DFT results

| crystal | case | theory | remark | formation energy (charge +1) [eV] | formation energy (charge -1) [eV] |
|---|---|---|---|---|---|
| chlorine incorporated in place of oxygen in a low-density amorphous InGaZnO4 network (mass density 4.75 g/cm³) | O position, pre-defect bond distances (Å): 1.88 (Ga), 2.01 (Zn), 2.26 (In), 2.45 (In), EC − EF = 0, ref. ½Cl2 and ½O2 | HSE06 (relaxed in HSE06) | a learned potential made the glass; not checked against measurements; one site in one model | 1.96 | 1.72 |